Compound, Symmetry, System, Functional, Result
ordered SrAgP0.5Sb0.5, P-6m2, +4.5% (10-10) biaxial strain, PET-OMAD-S (machine-learned potential), strain energy per atom 28.02 meV per atom; half-trace of the in-plane stress tensor (compression negative) 3.556 GPa
tetragonal zircon BVO, -, under uniaxial strain of +0.75% in the [001] direction, GGA-PBEsol, strain energy per atom 0.515 meV per atom; uniaxial tensile stress (negative in compression) 1.603 GPa
GaAl6Sb4As3, R3m, +3% (0001) biaxial strain, PET-OMAD-S (machine-learned potential), strain energy per atom 16.67 meV per atom; half-trace of the in-plane stress tensor (compression negative) 3.257 GPa
cubic strontium stannate, -, -1.5% (111) biaxial strain, SG4, strain energy per atom 5.915 meV per atom; half-trace of the in-plane stress tensor (compression negative) -4.540 GPa